First-principles data

Task: estimate the PBEsol result for the (1 0 0) BaAl4 surface (I4/mmm) (11.3 Å thin film).
Answer: mean distance to the nearest neighbour 2.832 Å, distance between the film's outermost nuclei 9.251 Å and shortest distance between two atoms 2.643 Å

Task: estimate the PBE result for the (0001) delta-Ni2Al3 surface (9.8 Å thin film).
Answer: mean distance to the nearest neighbour 2.424 Å, distance between the film's outermost nuclei 8.193 Å and shortest distance between two atoms 2.410 Å

Q: What does PBEsol give for a (0001)-oriented film of Pt2Ga3 (≈10 Å thick, Ga → In substitution at the outermost Ga sites)?
A: The mean distance to the nearest neighbour is 2.577 Å, the height between the outermost atoms is 9.284 Å and the distance from a replaced site to the nearest atom of the rest of the film is 2.720 Å.

Q: What does PBEsol give for the (001) surface of rock-salt ZrN (Fm-3m) (6.8 Å film)?
A: The mean distance to the nearest neighbour is 2.210 Å, the distance between the film's outermost nuclei is 4.700 Å and the shortest distance between two atoms is 2.141 Å.

Task: estimate the PBEsol result for the (010) surface of Al6P4SbAs (Cm) (6.0 Å film).
Answer: mean distance to the nearest neighbour 2.379 Å, distance between the film's outermost nuclei 4.347 Å and shortest distance between two atoms 2.330 Å

Q: What does PBE give for the (0 1 0) TiVO4 surface (Cmmm) (6.6 Å thin film)?
A: The mean distance to the nearest neighbour is 1.851 Å, the distance between the film's outermost nuclei is 5.905 Å and the shortest distance between two atoms is 1.784 Å.

Q: What does PBE+D3(BJ) give for a free-standing 2D crystal of 1T-HfSe2 (P-3m1) (thickness of 3 layers)?
A: The mean distance to the nearest neighbour is 2.668 Å, the height between the outermost atoms is 15.35 Å and the mean spacing of the layers is 6.090 Å.

Task: estimate the PBEsol result for the (0 0 1) CrB-type NiB surface (7.4 Å thin film).
Answer: mean distance to the nearest neighbour 1.925 Å, distance between the film's outermost nuclei 5.840 Å and shortest distance between two atoms 1.784 Å